Task: estimate the r2SCAN+rVV10 result for the reaction Mo(cht)(CO)3 → C10H7MoO3* + H* (by C-H scission; Mo(cht)(CO)3 = tricarbonyl(cycloheptatriene)molybdenum) at a full inhibitor layer of (dimethylamino)trimethylsilane (bound by SiMe3(NMe2) → SiC5H14N* + ½ H2; 2.0 per nm²), less one molecule per cell, on bare tungsten(110) (1.48 nm² surface unit cell) (remark: an unconfirmed saddle; other bonds change too).
Answer: Bader atomic charge of the W atom taking part in the reaction, at the transition state 0.24 e, Bader atomic charge of the C atom taking part in the reaction, at the transition state -0.41 e and Bader atomic charge of the H atom taking part in the reaction, at the transition state -0.15 e